Calculated properties

HZO in Cmmm, #65; r²SCAN; lattice constant a 6.842 Å; lattice constant b 6.858 Å; lattice constant c 3.233 Å; density 7.306 g/cm³; mean distance to the nearest neighbour 2.085 Å
SrLa in Pm3̄m, #221; PBEsol; energy of formation 0.24 eV per atom
InB₂N₃, two-dimensional (2D) nanosheet, in-plane uniaxial ε = +3%, ⊥ shortest lattice translation; PBE; electron affinity 2.14 eV
ZrTiN in Cmmm, #65, under uniaxial strain of +1% in the [010] direction; PBE; longest distance from N to its first shell of neighbours 2.265 Å; mean transverse strain -0.234 %
CsRbAg₂F₆ in P4/mmm, #123, P4/mmm chemical order, 33% hetero-pairs; r²SCAN (remark: doubtful: the cells may differ in a second way, such as a distortion that only some of them made, so their differences needn't come from the stated change); volume 16.8 Å³ per atom
Ti₃W₃Sb₂ in R32, #155; LDA; density of states within about 0.2 eV of the Fermi level 0.482 states/eV per atom
TiSi₂O₆ in C222, #21, biaxial ε∥ = +1%, (001) plane; LDA; energy relative to the unstrained cell 0.961 meV/atom; mean in-plane stress, positive in tension 1.033 GPa
PdNiSi₂ in P2₁/m, #11; PBE; energy of formation -0.50 eV per atom